crystal, symmetry, system, theory, result
WTiO4, Cmmm, -, PW91, DOS within ~0.2 eV of EF 0.630 states/eV per atom
pyrochlore yttrium hafnate, #227, [001] axis strained uniaxially by -2%, DFT (PBE), volume per atom 13 A^3/atom